PBEsol predicts that BeO2 [Pa-3, cubic] has a lowest optical phonon frequency at Γ (imaginary shown as negative) of 375.0 1/cm, an ε_∞ (isotropic average) of 3.839, a direction-averaged lattice contribution to the thermal conductivity at 300 K of 28.76 W m⁻¹ K⁻¹, a κ_l,avg (300 K, no isotope scattering) of 28.81 W m⁻¹ K⁻¹, a long-wavelength index of refraction (isotropic average) of 1.959 and an extraordinary minus ordinary refractive index of 0.000.
Stillinger-Weber (force field) gives Cd3ZnS2Te2 [P3m1] (at 6 GPa) an atomic volume of 25.4 A^3/atom.
LDA gives V3Nb [P4/mmm, tetragonal] (at the lattice parameters of V3W) a density of electronic states g(E) within roughly 0.2 eV on either side of the Fermi level of 1.632 states/eV per atom and an average band velocity magnitude at E_F of 3.699 10⁵ m/s.
r2SCAN gives Ca2Zn2SiAs [P-6m2, hexagonal] an incompressibility of 57 GPa.
LDA gives TiSi3C4 [Pmm2, orthorhombic] a formation enthalpy of -0.13 eV per atom.
r2SCAN gives Sc6Zn2CO [Fm-3m, cubic] a formation enthalpy of -1.09 eV per atom.
r2SCAN gives Ca3As2P [P-62m, hexagonal] (+0.75% [0001] uniaxial strain) an atomic volume of 25.7 A^3/atom.
PBEsol predicts that Y2Tl2TeS3 [Cm] has a mass per unit volume of 6.249 g/cm³, a mean nearest-neighbor separation of 2.875 Å, a lattice parameter a of 15.28 Å, a lattice parameter b of 4.062 Å, a unit-cell parameter c of 7.011 Å and a lattice angle β of the conventional cell of 98.33 °.
r2SCAN predicts that SrTa2Si2C [P4/mmm, tetragonal] (at the lattice parameters of SrMo2Si2C) has a density of electronic states g(E) within roughly 0.2 eV on either side of the Fermi level of 0.382 states/eV per atom, a direction-averaged Drude plasma frequency of 2.770 eV, a Drude ħω_p (ab-plane component) of 3.059 eV, an ω_p ∥ c of 2.072 eV, a direction-averaged ρλ of 28.45 10⁻¹⁶ Ω m² and an in-plane ρ_0 × λ (⊥ c) of 22.70 10⁻¹⁶ Ω m².
MN12-SX gives Nb3W [Pm-3n] (+3.38% shear strain between [001] and [110]) a computed E_gap of 0.00 eV.
r2SCAN gives NbVF6 [I4/mmm, tetragonal] (under biaxial strain of +3% in the (001) plane) a maximum phonon frequency at Γ (simulation cell) of 571.3 1/cm, a largest local magnetic moment (spin contribution) of 2.301 μB, a strain energy per atom of 21.05 meV/atom and a mean in-plane stress (negative in compression) of 6.324 GPa.
r2SCAN predicts that Mg3ZnO4 [Pmmm, orthorhombic] (under biaxial strain of +1.2% in the (001) plane) has a direction-averaged lattice contribution to the thermal conductivity at 300 K of 17.29 W m⁻¹ K⁻¹ and a κ_l,avg (300 K, no isotope scattering) of 17.80 W m⁻¹ K⁻¹.